Calculated properties

Compound & Space group & System & Functional & Vacuum work function [eV] \\
\hline
LaYAg$_{2}$Sn$_{2}$ intermetallic & #156 & (10$\bar{1}$0) face, terminated by Sn (out of AgSn), with LaY beneath & r2SCAN & 4.3 \\